Simulation summary

| formula | system | functional | remark | electronic reaction energy ΔEr [eV] | reaction free energy at 200 °C with each gas at 1 bar [eV] | reaction free energy at 300 °C with each gas at 1 bar [eV] | reaction free energy at 400 °C with each gas at 1 bar [eV] |
|---|---|---|---|---|---|---|---|
| reaction MoHCp(CO)3(g) + 5/2 N2H4(g) → Mo(s) + 5 HCN(g) + 3 CO(g) + 11/2 H2(g) | - | RPBE//rev-vdW-DF2 | this method missed its lab check, putting depositions too far uphill | 6.94 | -1.42 | -2.82 | -4.24 |
| the reaction 1/2 [IrCl3]2(g) + 3/2 SiH4(g) → Ir(s) + 3/2 SiCl2(g) + 3 H2(g) | - | optB88-vdW//rev-vdW-DF2 | this method missed its lab check, putting depositions too far uphill | -2.06 | -3.77 | -4.09 | -4.42 |
| reaction Ru(acac)2(CO)2(g) + 6 H2O(g) → Ru(s) + 12 CO(g) + 13 H2(g) | acac: acetylacetonate | optB88-vdW//rev-vdW-DF2 | this method missed its lab check, putting depositions too far uphill | 17.80 | 2.80 | 0.34 | -2.14 |
| the reaction Rh(CH2CHCH2)(CO)2(g) → Rh(s) + 3/2 C2H2(g) + 2 CO(g) + H2(g) | - | rev-vdW-DF2 | this method missed its lab check, putting depositions too far uphill | 4.58 | 1.88 | 1.40 | 0.92 |
| reaction 3 Mo(C6H6)2(g) + 6 SiH2Cl2(g) → Mo3Si(s) + 6 C6H6(g) + SiCl4(g) + 4 SiCl2(g) + 6 H2(g) | - | optB88-vdW//rev-vdW-DF2 | this method missed its lab check, putting depositions too far uphill | -0.38 | -6.01 | -7.09 | -8.18 |
| reaction Ni(iPr-dad)2(g) + 2 SiH3CH3(g) → NiSi2(s) + 8/3 CH3C(CH2)NH2(g) + 4/3 CH2CNH(g) + 11/3 C2H4(g) + 10/3 H2(g) | iPr-dad: 1,4-diisopropyl-1,4-diazabutadiene | rev-vdW-DF2 | this method missed its lab check, putting depositions too far uphill | 5.34 | -1.31 | -2.56 | -3.81 |
| the reaction 1/2 [RhCl(PF3)2]2(g) + 3/2 SiH2Cl2(g) → RhSi(s) + 2 PF3(g) + 1/2 SiCl2(g) + 3 HCl(g) | - | r²SCAN+rVV10//rev-vdW-DF2 | this method missed its lab check, putting depositions too far uphill | 2.29 | -0.34 | -0.83 | -1.33 |
| reaction 2 MoOCl4(g) + 7/2 SiH3N(CH3)2(g) → MoSi2(s) + MoO2Cl2(g) + 3/2 SiCl4(g) + 7/2 CH3NCH2(g) + 7 H2(g) | - | RPBE//rev-vdW-DF2 | this method missed its lab check, putting depositions too far uphill | -0.75 | -5.80 | -6.68 | -7.57 |